First-principles data

compound, space group, case, theory, result
antifluorite Na2Se, -, calcium substituting for sodium (Ca_Na), HSE06, transition level above valence band (+1/0) 2.96 eV; transition level below conduction band (+1/0) 0.09 eV
Rb2CuTaSe4, Fddd, fluorine substituting for selenium (F_Se), HSE06, transition level above valence band (+1/0) 1.82 eV; transition level below conduction band (+1/0) 1.08 eV; transition level above valence band (0/-1) 2.64 eV; transition level below conduction band (0/-1) 0.26 eV
Cd2TeSe, I-42d, indium substituting for cadmium (In_Cd), HSE06, transition level above valence band (+1/0) 1.45 eV; transition level below conduction band (+1/0) 0.01 eV
BaLa2ZnO5, I4/mcm, europium substituting for lanthanum (Eu_La), HSE06, transition level above valence band (0/-1) 2.93 eV; transition level below conduction band (0/-1) 1.72 eV